Simulation summary

Within HSE06, Ti substituting for Al (site 2 of 2) in In3AlAs4 in Cm (1 in 6) is found to have a substitution energy of 0.26 eV.